First-principles data

Q: What does RPBE//r²SCAN+rVV10 give for the etch step (*O)SiF3 + Cl2(g) → *OCl + SiClF3(g) (Cl2 breaking the last Si-O back bond; once the site has reacted with 2 HF) on low-cristobalite SiO2(101) with 4.9 NH2 per square nanometre (1.63 nm² cell) (remark: not checked against measurements; the surface is metastable, as it has a lower form)?
A: The energy of adsorption before reaction (negative = favourable) is -0.13 eV, the net energy change from isolated reactants to isolated products is 1.20 eV, the energy of the adsorbed products relative to the separated reactants is 1.51 eV and the E_des of the gaseous product is -0.31 eV.

Q: What does HSE06-D3(BJ)//r²SCAN+rVV10 with a ωB97M-V cluster correction give for the etch step (*Ge)2(*GeH)Ge• + NF3(g) → (*Ge)2(*GeH)GeF + NF2(g) (the dangling bond taking F from NF3) on (2×1) Ge(100) with one hydrogen atom chemisorbed on each atom of the surface dimers (1.28 nm² cell) (remark: not checked against measurements)?
A: The energy of adsorption before reaction (negative = favourable) is -0.13 eV, the net energy change from isolated reactants to isolated products is -2.29 eV, the energy of the adsorbed products relative to the separated reactants is -2.43 eV and the E_des of the gaseous product is 0.15 eV.

Task: estimate the rev-vdW-DF2//r²SCAN+rVV10 result for the reaction N-H* + InMe3 → N-InMe2* + CH4 (first ligand exchange) on amorphous Si3N4 with 4.3 NH2 and 4.3 NH per nm² (1.16 nm² cell) (remark: not checked against measurements; one patch of a glass that a learned potential made).
Answer: pre-reaction adsorption energy (negative = energetically favorable) -1.09 eV and E_rxn at the preferred site among those considered (non-interacting reactants to non-interacting products) -1.64 eV